Computed values

rhombohedral ScBiO₃ in R3c, lead at the scandium position (Pb_Sc), sublattice concentration 1/6 | LAK | net spin moment of the cell: 1 μB | largest spin moment on one atom: 0.231 μB
β-Ga₂O₃ in C2/m, neutral vacant gallium site (Va_Ga) (4-fold site), cell size N_atoms = 30 | r2SCAN+rVV10 | net spin moment of the cell: 3 μB | largest spin moment on one atom: 0.770 μB
hexagonal CsMgCl₃, neutral vacant cesium site (Va_Cs), cell size N_atoms = 30 | PBE (remark: doubtful: the moment doesn't fit the electron count, so bands are partly filled on this k-mesh) | net spin moment of the cell: 0.749 μB | largest spin moment on one atom: 0.041 μB
trigonal ordered WSe₁.₅Te₀.₅ in P3m1, neutral selenium-on-tungsten antisite (Se_W) (next to 6 Se), cell size N_atoms = 24 | PBE+D3(BJ) | net spin moment of the cell: 0.100 μB | largest spin moment on one atom: 0.042 μB
orthorhombic TlCl in Cmcm, selenium at the chlorine position (Se_Cl), sublattice concentration 1/12 | PBEsol | net spin moment of the cell: 0.946 μB | largest spin moment on one atom: 0.317 μB
tetragonal Ti₂Pt₂SiGe in P-4m2, iridium at the platinum position (Ir_Pt), sublattice concentration 1/8 | LDA (remark: doubtful) | net spin moment of the cell: 0.004 μB | largest spin moment on one atom: 0.000 μB
tetragonal Cs₂PdCl₄ in P4/mmm, indium at the palladium position (In_Pd), sublattice concentration 1/4 | r²SCAN | net spin moment of the cell: 1 μB | largest spin moment on one atom: 0.332 μB
tetragonal MgPb₃O₄ in P4mm, thallium at the lead position (Tl_Pb) (site 3 of 3), sublattice concentration 1/12 | LAK (remark: doubtful) | net spin moment of the cell: 0.913 μB
Cd₂HgCl₆, neutral vacant cadmium site (Va_Cd) in a sheet, cell size N_atoms = 27 | PBEsol | net spin moment of the cell: 2 μB | largest spin moment on one atom: 0.148 μB
alpha-Si₃N₄, sulfur at the nitrogen position (S_N) (site 4 of 4), sublattice concentration 1/16 | r²SCAN | net spin moment of the cell: 1 μB | largest spin moment on one atom: 0.051 μB
monoclinic Ga₄Al₄P₅As₃ in Cm, tin at the phosphorus position (Sn_P) (site 2 of 5), sublattice concentration 1/10 | r²SCAN (remark: doubtful: the moment doesn't fit the electron count, so bands are partly filled on this k-mesh) | net spin moment of the cell: 0.556 μB | largest spin moment on one atom: 0.070 μB
monoclinic SnSi₂O₆ in C2, neutral vacant tin site (Va_Sn), cell size N_atoms = 36 | r²SCAN | net spin moment of the cell: 4 μB | largest spin moment on one atom: 0.726 μB